Calculations on a missing Rb atom (v_Rb) in KTP-type O5PRbTi (site 4a: 0.11 0.19 0) with DFT-HSE06 yield a transition level above valence band (+1/-1) of 1.26 eV and a transition level below conduction band (+1/-1) of 3.53 eV.